Computed values

| formula | space group | case | method | remark | result |
|---|---|---|---|---|---|
| rutile SnO2 | P42/mnm | Ta on Sn's site, in its lowest form at each charge | HSE06 | not checked against measurements | relaxation volume (charge +1, Fermi level at the valence band top) -2.3 Å³; relaxation volume (charge +1, Fermi level at the conduction band bottom) 6.5 Å³; slope of the formation energy with tensile biaxial strain in the (001) plane (charge +1, Fermi level at the valence band top) 31 meV/%; slope of the formation energy with tensile strain under uniaxial stress along [100] (charge +1, Fermi level at the valence band top) 7 meV/% |
| wurtzite GaN | P63mc | As on N's site next to Fe on Ga's site, in its lowest form at each charge | HSE06 | not checked against measurements | relaxation volume (charge +1, Fermi level at the valence band top) 15.9 Å³; relaxation volume (charge +1, Fermi level at the conduction band bottom) 22.0 Å³; slope of the formation energy with tensile biaxial strain in the (001) plane (charge +1, Fermi level at the valence band top) -430 meV/%; slope of the formation energy with tensile strain under uniaxial stress along [100] (charge +1, Fermi level at the valence band top) -146 meV/% |
| 4H-carborundum | - | Mg–Si complex (Mg<sub>Si</sub>–Si<sub>C</sub>), ground-state configuration in each charge state | r2SCAN | not checked against measurements | relaxation volume (charge -1, Fermi level at the valence band top) 20.3 Å³; relaxation volume (charge -1, Fermi level at the conduction band bottom) 19.9 Å³; slope of the formation energy with tensile biaxial strain in the (001) plane (charge -1, Fermi level at the valence band top) -667 meV/%; slope of the formation energy with tensile strain under uniaxial stress along [100] (charge -1, Fermi level at the valence band top) -267 meV/% |
| HfZrO<sub>4</sub> (hafnium zirconate) | Pc | La–Y complex (La<sub>Zr</sub>–Y<sub>Hf</sub>), ordered alloy, lowest-energy configuration for each charge state | DD-r2SCAN | the pair may not be bound; not checked against measurements | relaxation volume (charge -2, Fermi level at the valence band top) 21.9 Å³; relaxation volume (charge -2, Fermi level at the conduction band bottom) 17.6 Å³; slope of the formation energy with tensile biaxial strain in the (001) plane (charge -2, Fermi level at the valence band top) -405 meV/%; slope of the formation energy with tensile strain under uniaxial stress along [100] (charge -2, Fermi level at the valence band top) -65 meV/% |
| cubic yttrium sesquioxide | Ia-3 | Zr–O complex (Zr<sub>Y</sub>–O<sub>i</sub>), ground-state configuration in each charge state | r2SCAN | not checked against measurements | relaxation volume (charge -2, Fermi level at the valence band top) 4.6 Å³; relaxation volume (charge -2, Fermi level at the conduction band bottom) -4.1 Å³ |
| diamond-cubic germanium | Fd-3m | S–O complex (S<sub>Ge</sub>–O<sub>i</sub>), ground-state configuration in each charge state | r2SCAN | - | relaxation volume (charge 0) 16.3 Å³; slope of the formation energy with tensile biaxial strain in the (001) plane (charge 0, minimum over orientations) -103 meV/%; slope of the formation energy with tensile biaxial strain in the (001) plane (charge 0, maximum over orientations) -86 meV/%; slope of the formation energy with tensile strain under uniaxial stress along [110] (charge 0, minimum over orientations) -139 meV/%; slope of the formation energy with tensile strain under uniaxial stress along [110] (charge 0, maximum over orientations) 38 meV/% |
| diamond cubic elemental silicon | Fd-3m | Bi–Si complex (Bi<sub>Si</sub>–Si<sub>i</sub>), ground-state configuration in each charge state | r2SCAN | - | relaxation volume (charge 0) 27.2 Å³; slope of the formation energy with tensile biaxial strain in the (001) plane (charge 0, minimum over orientations) -321 meV/%; slope of the formation energy with tensile biaxial strain in the (001) plane (charge 0, maximum over orientations) 16 meV/%; slope of the formation energy with tensile strain under uniaxial stress along [110] (charge 0, minimum over orientations) -192 meV/%; slope of the formation energy with tensile strain under uniaxial stress along [110] (charge 0, maximum over orientations) 9 meV/% |
| cubic boron monoarsenide | - | Ge–vacancy complex (Ge<sub>B</sub>–V<sub>B</sub>), most stable configuration on the diffusion path | PBEsol | not checked against measurements | relaxation volume (charge -2, Fermi level at the valence band top) 12.0 Å³; relaxation volume (charge -2, Fermi level at the conduction band bottom) 14.3 Å³ |
| cubic scandium sesquioxide | - | Zr–vacancy complex (Zr<sub>Sc</sub>–V<sub>O</sub>), ground-state configuration in each charge state | r2SCAN | not checked against measurements | relaxation volume (charge 0) 2.1 Å³ |
| monoclinic HfO2 | P21/c | Nb on Hf's site next to Si on Hf's site, in its lowest form at each charge | DD-r2SCAN | not checked against measurements | relaxation volume (charge -1, Fermi level at the valence band top) -3.0 Å³; relaxation volume (charge -1, Fermi level at the conduction band bottom) -4.3 Å³ |
| monoclinic zirconium(IV) oxide | P2<sub>1</sub>/c | La–H complex (La<sub>Zr</sub>–H<sub>i</sub>), ground-state configuration in each charge state | HSE06 | not checked against measurements | relaxation volume (charge -2, Fermi level at the valence band top) 13.7 Å³; relaxation volume (charge -2, Fermi level at the conduction band bottom) 14.9 Å³; slope of the formation energy with tensile biaxial strain in the (001) plane (charge -2, Fermi level at the valence band top) -276 meV/%; slope of the formation energy with tensile strain under uniaxial stress along [100] (charge -2, Fermi level at the valence band top) -111 meV/% |
| Ru<sub>2</sub>Al<sub>3</sub> | I4/mmm | He hopping between interstitial positions, highest-energy TS for 3D migration, He coordination: 2 Ru + 2 Al | r2SCAN | rough, from a coarse k-mesh | relaxation volume 9.0 Å³ |
| ZB gallium monoarsenide | - | interstitial Ta, ground-state configuration in each charge state | r2SCAN | - | relaxation volume (charge +2, Fermi level at the valence band top) 17.7 Å³; relaxation volume (charge +2, Fermi level at the conduction band bottom) 53.1 Å³; slope of the formation energy with tensile biaxial strain in the (001) plane (charge +2, Fermi level at the valence band top) -92 meV/%; slope of the formation energy with tensile strain under uniaxial stress along [110] (charge +2, Fermi level at the valence band top) -45 meV/% |
| wurtzite aluminium nitride | P6<sub>3</sub>mc | Hf–vacancy complex (Hf<sub>Al</sub>–V<sub>N</sub>), ground-state configuration in each charge state | HSE06 | not checked against measurements | relaxation volume (charge 0) 5.8 Å³; slope of the formation energy with tensile biaxial strain in the (001) plane (charge 0) -145 meV/%; slope of the formation energy with tensile strain under uniaxial stress along [100] (charge 0, minimum over orientations) -90 meV/%; slope of the formation energy with tensile strain under uniaxial stress along [100] (charge 0, maximum over orientations) -32 meV/% |
| beta-trisilicon tetranitride | P6<sub>3</sub>/m | Mg–Ti complex (Mg<sub>Si</sub>–Ti<sub>Si</sub>), ground-state configuration in each charge state | HSE06 | not checked against measurements | relaxation volume (charge -1, Fermi level at the valence band top) 16.7 Å³; relaxation volume (charge -1, Fermi level at the conduction band bottom) 14.5 Å³ |
| rock-salt tantalum(IV) carbide | Fm-3m | Rh on the Ta site | PBEsol | not checked against measurements | relaxation volume -1.0 Å³; slope of the formation energy with tensile biaxial strain in the (001) plane 34 meV/%; slope of the formation energy with tensile strain under uniaxial stress along [100] 15 meV/% |
| rutile GeO2 | P42/mnm | F on O's site next to Ga on Ge's site, in its lowest form at each charge | HSE06 | not checked against measurements | relaxation volume (charge 0) 3.8 Å³; slope of the formation energy with tensile biaxial strain in the (001) plane (charge 0) -72 meV/%; slope of the formation energy with tensile strain under uniaxial stress along [100] (charge 0) -20 meV/% |
| cubic diamond (carbon) | - | substitutional Mo dopant, ground-state configuration in each charge state | DD-r2SCAN | - | relaxation volume (charge -1, Fermi level at the valence band top) 14.5 Å³; relaxation volume (charge -1, Fermi level at the conduction band bottom) 13.6 Å³; slope of the formation energy with tensile biaxial strain in the (001) plane (charge -1, Fermi level at the valence band top, minimum over orientations) -785 meV/%; slope of the formation energy with tensile biaxial strain in the (001) plane (charge -1, Fermi level at the valence band top, maximum over orientations) -697 meV/%; slope of the formation energy with tensile strain under uniaxial stress along [110] (charge -1, Fermi level at the valence band top, minimum over orientations) -388 meV/%; slope of the formation energy with tensile strain under uniaxial stress along [110] (charge -1, Fermi level at the valence band top, maximum over orientations) -345 meV/% |
| cubic indium monophosphide | F-43m | Cd–P complex (Cd<sub>In</sub>–P<sub>In</sub>), ground-state configuration in each charge state | r2SCAN | - | relaxation volume (charge +1, Fermi level at the valence band top) -15.7 Å³; relaxation volume (charge +1, Fermi level at the conduction band bottom) -2.0 Å³; slope of the formation energy with tensile biaxial strain in the (001) plane (charge +1, Fermi level at the valence band top, minimum over orientations) 51 meV/%; slope of the formation energy with tensile biaxial strain in the (001) plane (charge +1, Fermi level at the valence band top, maximum over orientations) 65 meV/%; slope of the formation energy with tensile strain under uniaxial stress along [110] (charge +1, Fermi level at the valence band top, minimum over orientations) 23 meV/%; slope of the formation energy with tensile strain under uniaxial stress along [110] (charge +1, Fermi level at the valence band top, maximum over orientations) 32 meV/% |
| bixbyite diindium trioxide | Ia-3 | Sn–F complex (Sn<sub>In</sub>–F<sub>i</sub>), ground-state configuration in each charge state | DD-r2SCAN | not checked against measurements | relaxation volume (charge 0) 3.7 Å³; slope of the formation energy with tensile biaxial strain in the (001) plane (charge 0, minimum over orientations) -52 meV/%; slope of the formation energy with tensile biaxial strain in the (001) plane (charge 0, maximum over orientations) -33 meV/%; slope of the formation energy with tensile strain under uniaxial stress along [110] (charge 0, minimum over orientations) -48 meV/%; slope of the formation energy with tensile strain under uniaxial stress along [110] (charge 0, maximum over orientations) 19 meV/% |
| α-quartz silicon(IV) oxide | P3<sub>2</sub>21 | N–Li complex (N<sub>O</sub>–Li<sub>i</sub>), ground-state configuration in each charge state | DD-r2SCAN | not checked against measurements | relaxation volume (charge 0) 11.9 Å³; slope of the formation energy with tensile biaxial strain in the (001) plane (charge 0) -61 meV/%; slope of the formation energy with tensile strain under uniaxial stress along [100] (charge 0, minimum over orientations) -37 meV/%; slope of the formation energy with tensile strain under uniaxial stress along [100] (charge 0, maximum over orientations) -20 meV/% |
| Ti<sub>5</sub>Si<sub>3</sub> (pentatitanium trisilicide) | P6<sub>3</sub>/mcm | N at a vacancy of Si near Si on Ti's site, substituting one 4d Ti atom | r2SCAN | probably only metastable against splitting into two defects | relaxation volume (192-site supercell) -10.9 Å³; distance from the defect atom to the nearest Ti atom 1.96 Å |
| α-aluminum(III) oxide | R-3c | C–Ga complex (C<sub>Al</sub>–Ga<sub>Al</sub>), ground-state configuration in each charge state | HSE06 | not checked against measurements | relaxation volume (charge +2, Fermi level at the valence band top) 6.5 Å³; relaxation volume (charge +2, Fermi level at the conduction band bottom) 23.0 Å³ |
| A-lanthanum sesquioxide | - | Hf–Sr complex (Hf<sub>La</sub>–Sr<sub>La</sub>), ground-state configuration in each charge state | DD-r2SCAN | not checked against measurements | relaxation volume (charge -1, Fermi level at the valence band top) 1.5 Å³; relaxation volume (charge -1, Fermi level at the conduction band bottom) 1.0 Å³ |